DFT results

Calculations on the MgK₂O₂ (010) surface in Ibam, No. 72 with DFT (r2SCAN) yield an ionisation energy of 2.9 eV.
With DFT (r2SCAN), we obtain for Mg3SbN in Pm-3m a magnetic moment of 0.0 μB/atom.
Calculations on Pt₆SrP₂ in Pa3̄, No. 205 (wavelength: 394, thickness: 10) with r²SCAN, for the best-conducting or the mean polarisation (remark: above a zero of ε1 at 0.17 eV that is too damped to count) yield a lowest plasmon energy for the most conductive or the average polarisation of 23.30 eV.
Calculations on Sr2CuO3 in Immm with r²SCAN+U yield a magnetic moment of 0.0 μB/atom.
Calculations on Mg₃SeS₂ in P3̄m1, No. 164 with time-dependent r²SCAN yield an energy of the dominant peak in the electron energy-loss spectrum from time-dependent DFT of 17.8 eV.
Calculations on Sn₅GaNiLa₂ in Amm2, No. 38 with DFT (r2SCAN) yield a density ρ of 7.11 g/cm³, an energy above the lowest-energy combination of other phases of 49 meV/atom, an atomization energy per atom of 4.07 eV/atom and a density of states at the Fermi energy of 0.39 per eV per atom.
Calculations on Ca₃GeN₃ in R3̄, No. 148 with Boltzmann equation in r²SCAN yield a relative coherence contribution to the lattice thermal conductivity at room temperature (BTE, r2SCAN) of 5.18 %, a κ_ph anisotropy ratio (max/min, 300 K, r2SCAN-BTE) of 1.11, a smallest principal value of the lattice thermal conductivity tensor at room temperature from the Boltzmann transport equation with r²SCAN of 6.43 W/m-K, a mean fractional phonon linewidth at room temperature from r²SCAN Boltzmann transport calculations of 1.61 % and an orientationally averaged κ_lat at room temperature from r2SCAN of 6.9 W/m-K.
With r²SCAN+rVV10, we obtain for the (10-17) surface of BaCu4As2 in R-3m a specific surface energy of 1.0 J/m².